DFT results

- CuHg2BSe4 [I-4], Zn incorporated on the B sublattice, 1 out of 5: HSE06 ΔE_sub -0.64 eV
- CoPt4Ni2Cu [P4mm], Pd incorporated on the Ni sublattice (site 2 of 2), 25% Pd substitution: r2SCAN density of states within about 0.4 eV of the Fermi energy 0.944 states/eV per atom, spin polarisation near the Fermi level -45.97 %, net spin magnetisation per cell 9.495 μB, highest spin magnetic moment among all atomic sites 2.165 μB
- Sr2Sb [I4/mmm], Ga incorporated on the Sb sublattice, 1 out of 10: PBEsol (remark: doubtful: the moment doesn't fit the electron count, so bands are partly filled on this k-mesh) net spin magnetisation per cell 1 μB, highest spin magnetic moment among all atomic sites 0.027 μB
- RuNi8 [I4/mmm]: MACE-MPA-0 (machine-learned potential) volume per atom 11.3 A^3/atom
- Ge8S3SeTe4 [P1], Al incorporated on the Ge sublattice (site 2 of 8), 1 out of 16: HSE06 calculated ε(lowest unoccupied) − ε(highest occupied) 0.000 eV
- RaS2 [C2/c], As incorporated on the S sublattice, 1 out of 16: HSE06 lattice constant a 9.566 Å, lattice parameter b 4.922 Å, c lattice constant 9.332 Å, average distance from the impurity site to its closest neighbour 2.218 Å, atomic volume change ΔΩ/Ω0 1.164 %
- Mn2IrSi (110) [F-43m], film thickness 6.1 Å: SevenNet-l3i5 (machine-learned potential) surface energy γ 1.75 J/m²
- MgCd5Y8Ag2 [I4/mmm]: r2SCAN volume per atom 25.6 A^3/atom